Simulation summary

With HSE06+D3(BJ), we obtain for a vacant O site near the amorphous HfO2/monolayer WS2 interface (within a-HfO2, 5.2 Å beyond interface 1, first shell of 4 Hf) (remark: one site in one model; shallow levels aren't counted; includes a wider rearrangement of the stack; a lower structure may be missing) a stable charge across the gap of monolayer WS2 of 2 e.
With r2SCAN-D4/SMD//B3LYP-D4, we obtain for borosilicate glass Si-O scission by HF (aqueous, cluster model Si(OH)3-OB(OH)2) (3 added explicit waters, c(etchant) = 1 mol/L, along the associative path) (remark: this method missed its lab check) a Gibbs energy of the reactant complex relative to the separated reactants (25 °C) of 5.5 kJ/mol, a Gibbs energy of the first transition state relative to the separated reactants (Si-F forms, 25 °C) of 53.9 kJ/mol, a Gibbs energy of the first intermediate relative to the separated reactants (adduct, 25 °C) of 20.6 kJ/mol, a Gibbs energy of the second intermediate relative to the separated reactants (adduct, 25 °C) of 26.5 kJ/mol and a Gibbs energy of the product complex relative to the separated reactants (25 °C) of -8.6 kJ/mol.